Computed values

Q: What does r2SCAN+rVV10 give for CePbTl2Se4 in P2/m, #10?
A: The mean Bader charge (Tl) is 0.56 e, the mean Bader charge (Pb) is 0.94 e, the mean Bader charge (Ce) is 1.82 e and the mean Bader charge (Se) is -0.97 e.

Task: estimate the r²SCAN result for CuPt2Ni5 in I4/mmm, #139.
Answer: formation energy -0.01 eV per atom

Task: estimate the r²SCAN result for Ir3Zr2Sc in P-3m1, #164.
Answer: colour CIELAB (L*) 66, colour CIELAB (a*) 9, colour CIELAB (b*) 0.00 and colour CIELAB (C*) 9

Task: estimate the r²SCAN result for Mn5Nb4Ta in P4/mmm, #123 (remark: metallic, and in good metals electrons carry most of the heat).
Answer: bulk over shear modulus 2.14, longitudinal sound speed 6.29 km/s, transverse sound speed 3.38 km/s, mean sound speed 3.77 km/s, Debye temperature 464 K and minimum lattice thermal conductivity 1.2 W/(m K)

Task: estimate the r²SCAN result for TlH2F8As in C2/m, #12.
Answer: field gradient Vzz (Tl) -5.15 ×10²¹ V/m², field gradient's asymmetry (Tl) 0.96, field gradient Vzz (As) 2.36 ×10²¹ V/m², field gradient's asymmetry (As) 0.53, quadrupole coupling size (As) 17.7 MHz and highest NQR line (As) 9.26 MHz

Task: estimate the r2SCAN shifted to the HSE06 gap result for ZnBiF5 in C2/c, #15.
Answer: refractive index at long wavelengths 1.61, electronic permittivity 2.60, refractive index at 589 nm 1.63, birefringence at long wavelengths 0.025, birefringence at 589 nm 0.024 and Abbe number 37

Q: What does r2SCAN+rVV10 give for Cs2NaPbP2 in Ibam?
A: The formation energy is -0.42 eV per atom.

Q: What does r²SCAN give for Sn2Cu2Y in C2/m, #12?
A: The plasma frequency is 4.95 eV, the rms Fermi velocity is 9.22 ×10⁵ m/s, the resistivity times mean free path is 18.9 ×10⁻¹⁶ Ω m², the lowest plasma frequency is 4.01 eV, the highest plasma frequency is 5.73 eV and the resistivity times mean free path along best axis is 14.9 ×10⁻¹⁶ Ω m².

Task: estimate the r²SCAN result for Zn3Ga2Se6O18 in P21/c, #14.
Answer: mean Bader charge (Zn) 1.41 e, mean Bader charge (Ga) 2.06 e, mean Bader charge (Se) 2.11 e and mean Bader charge (O) -1.17 e

Q: What does HSE give for SnYCsTe3 in P21/m, #11?
A: The calculated band gap is 1.37 eV.

Task: estimate the r²SCAN result for K2CmF7 in C2/c, #15.
Answer: mean Bader charge (K) 0.91 e, mean Bader charge (Cm) 2.78 e and mean Bader charge (F) -0.66 e

Task: estimate the r2SCAN+rVV10 result for PdCoSb6 in C2/m, #12.
Answer: magnetisation 0.020 T and spin polarisation at Fermi level -4 %

Q: What does r²SCAN give for GaLu5S9 in P-1, #2?
A: The mean Bader charge (Lu) is 2.00 e, the mean Bader charge (Ga) is 1.36 e and the mean Bader charge (S) is -1.26 e.

Q: What does r²SCAN give for Hf2Ti3As2 in C2/m?
A: The electrons per atom (filled shells, Hf 5d) is 3.2, the band centre from the Fermi level (filled shells, Hf 5d) is -1.95 eV, the electrons per atom (filled shells, Ti 3d) is 3.0, the band centre from the Fermi level (filled shells, Ti 3d) is -1.53 eV, the electrons per atom (filled shells, As 4s) is 1.5 and the band centre from the Fermi level (filled shells, As 4s) is -12.21 eV.

Q: What does r²SCAN give for Pd3MgSr2Sb4 in P-4m2, #115?
A: The unscreened plasma energy of free electrons is 3.53 eV, the least unscreened plasma energy over polarisations is 2.41 eV, the lowest plasmon is 12.91 eV, the sunlight absorbed by an opaque piece is 49 %, the daylight through a 10 nm film is 56 % and the width of hyperbolic range is 0.00 eV.

Task: estimate the r2SCAN+U shifted to the HSE06 gap result for SrMnSe2O6 in P21/c, #14.
Answer: refractive index at long wavelengths 1.79, electronic permittivity 3.19, refractive index at 589 nm 1.82, birefringence at long wavelengths 0.014, birefringence at 589 nm 0.015 and Abbe number 37